[LDA] Ge2SbInS5 [P3m1]: atomic volume = 20.4 Å^3/atom
[GGA-PBEsol] Al₂NP [R3m], [1-100] axis strained uniaxially by +1.6%: atomic volume = 15.1 Å^3/atom
[GFN1-xTB (tight binding)] Ge₅Si [P3m1]: atomic volume = 23.9 Å^3/atom
[GGA-PBE] Ir3Ge7-type Mo₃Sb₇, at 3 GPa: atomic volume = 22.0 Å^3/atom
[GGA-PBEsol] YPd₃Ge [P4mm], (001) biaxial strain, ε = +3%: strain perpendicular to the (001) plane = -3.230 %
[GGA-PBEsol] Si₃Ge₂Sn [P3m1], [1-100] axis strained uniaxially by +0.75%: atomic volume = 23.2 Å^3/atom
[GGA-PBE] Hf₃Nb₂WN₆ [Cmmm], at 10 GPa: DOS within ~0.4 eV of E_F = 0.412 states/eV per atom
[GGA-PBE] CrFe₃O₆ [R3]: DOS within ~0.2 eV of E_F = 0.609 states/eV per atom, spin polarisation of the electronic states near the Fermi level = -7.04 %, max. atomic spin moment m_s = 3.666 Bohr magnetons